Calculated properties

amorphous SiO2 with 1.4 free OH per nm², reaction Si* + 4 Hacac(g) → Si vacancy holding 4 H + Si(acac)4(g) at a top Si atom (originally bonded to 4 O), 1.45 nm² cell / HSE06-D3(BJ)//r²SCAN+rVV10 (remark: r2SCAN+rVV10 missed its lab check on which materials etch; a state may be metastable; another Si also takes a fifth neighbour, which the equation doesn't show; one patch of a glass that a learned potential made; the site is in a strained three-membered ring; the surface is metastable, as it has a lower form) / overall reaction energy per atom removed -1.26 eV
NiF2(110), reaction Ni* + 2 F* + 2 HNMe2(g) → Ni vacancy + Ni(NMe2)2(g) + 2 HF(g) at a top Ni atom (originally bonded to 5 F), 1.20 nm² cell / HSE06-D3(BJ)//r²SCAN+rVV10 (remark: r2SCAN+rVV10 missed its lab check on which materials etch; its electronic state is in doubt) / overall reaction energy per atom removed 5.98 eV
HfF4(100) with one added HfF4 unit, reaction Hf* + 4 F* + 2 SiH4(g) → HfH2F2(g) + 2 SiH3F(g) at the added Hf atom (originally bonded to 6 F), 1.52 nm² cell / RPBE//r²SCAN+rVV10 (remark: r2SCAN+rVV10 missed its lab check on which materials etch) / overall reaction energy per atom removed 2.10 eV
ZnF2(110) with one added ZnF2 unit, reaction Zn* + 2 F* + 2 Si(CH3)3(OCH3)(g) → Zn(OCH3)2(g) + 2 SiF(CH3)3(g) at the added Zn atom (originally bonded to 5 F), 1.65 nm² cell / RPBE//r²SCAN+rVV10 (remark: r2SCAN+rVV10 missed its lab check on which materials etch) / overall reaction energy per atom removed 0.32 eV
bulk solid phase of GaF3 in R-3c, etch reaction GaF3(s) + 3 Hdmae(g) → Ga(dmae)3(g) + 3 HF(g) (dmae = 2-dimethylaminoethoxide) / r²SCAN+rVV10 / overall reaction energy per atom removed 2.14 eV
fluorinated m-ZrO2(-111), F areal density 18.0 × 10¹⁴ cm⁻², reaction Zr* + 4 F* + 2 THF(g) → Zr vacancy + ZrF4(THF)2(g) at a top Zr atom (originally bonded to 6 F; already out on the surface, 6.4 Å from its lattice site), 1.33 nm² cell of a rebuilt version of the surface / r²SCAN+rVV10 (remark: not checked against measurements; the last uptake includes an O atom's return to its site; the surface has many rebuilt forms, and lower ones may exist; the surface is metastable, as it has a lower form) / overall reaction energy per atom removed 0.56 eV
bulk solid phase of ZrF4 in C2/c, etch reaction ZrF4(s) + 3 Hdmae(g) → ZrF(dmae)3(g) + 3 HF(g) (dmae = 2-dimethylaminoethoxide) / rev-vdW-DF2//r²SCAN+rVV10 (remark: only r2SCAN+rVV10 has a lab check's verdict) / overall reaction energy per atom removed 2.13 eV
surface site with coordination number 5 on α-AlF3(01-12), reaction Al* + 3 F* + 3 H2O(g) → Al vacancy + Al(OH)3(g) + 3 HF(g) at a top Al atom (originally bonded to 5 F), A = 1.92 nm² per surface cell / rev-vdW-DF2//r²SCAN+rVV10 (remark: r2SCAN+rVV10 missed its lab check on which materials etch) / overall reaction energy per atom removed 6.17 eV
bulk solid phase of ScF3 in Pm-3m, etch reaction ScF3(s) + CH3COOH(g) → ScF2(CH3COO)(g) + HF(g) / ωB97M-V//r²SCAN+rVV10 (remark: only r2SCAN+rVV10 has a lab check's verdict) / overall reaction energy per atom removed 3.32 eV
bulk solid phase of SrF2 in Fm-3m, etch reaction SrF2(s) + 2 CF3COOH(g) → Sr(CF3COO)2(g) + 2 HF(g) / r²SCAN+rVV10 / overall reaction energy per atom removed 3.52 eV
glassy HfOF2, reaction Hf* + 4 F* + 2 NH3(g) → Hf vacancy + HfF4(NH3)2(g) at a top Hf atom (originally bonded to 6 F), A = 1.39 nm² per surface cell / RPBE//r²SCAN+rVV10 (remark: not checked against measurements; one site of one small amorphous model) / overall reaction energy per atom removed -0.48 eV
(110) facet of MgF2, reaction Mg* + 2 F* + C2H6(g) → Mg vacancy + MgF(C2H5)(g) + HF(g) at a top Mg atom (originally bonded to 5 F), A = 1.58 nm² per surface cell / RPBE//r²SCAN+rVV10 (remark: r2SCAN+rVV10 missed its lab check on which materials etch) / overall reaction energy per atom removed 6.46 eV
bulk solid phase of AgCl in Fm-3m, etch reaction AgCl(s) + pyridine(g) → AgCl(py)(g) (py = pyridine) / r²SCAN+rVV10 / overall reaction energy per atom removed 0.94 eV
bulk solid phase of FeF3 in R-3c, etch reaction FeF3(s) + 3 Hacac(g) → Fe(acac)3(g) + 3 HF(g) / RPBE//r²SCAN+rVV10 (remark: only r2SCAN+rVV10 has a lab check's verdict; another spin state is close in energy) / overall reaction energy per atom removed 1.08 eV
bulk solid phase of PdCl2 in Pnnm, etch reaction PdCl2(s) + Hhfac(g) → PdCl(hfac)(g) + HCl(g) / RPBE//r²SCAN+rVV10 (remark: only r2SCAN+rVV10 has a lab check's verdict) / overall reaction energy per atom removed 1.25 eV
bare NiO(100), reaction Ni* + 2 Htfac(g) → Ni vacancy holding 2 H + Ni(tfac)2(g) (tfac = trifluoroacetylacetonate) at a top Ni atom (originally bonded to 5 O), 1.38 nm² cell / RPBE//r²SCAN+rVV10 (remark: r2SCAN+rVV10 missed its lab check on which materials etch; another spin state is close in energy) / overall reaction energy per atom removed -0.42 eV